When F/Al(110) with 4.4 F atoms nm⁻² adsorbed on the originally clean surface (0.90 nm² cell) is calculated with r2SCAN+rVV10 (remark: a rebuilt layer, which a real surface needn't reach; from a provisional projection), the ICOHP_avg,before of retained Al–Al back bonds for surface Al that ends up bonded to 1 added F is -2.21 eV and the mean ICOHP of remaining aluminum–aluminum back bonds after the modification at surface Al attached to 1 added F is -2.16 eV.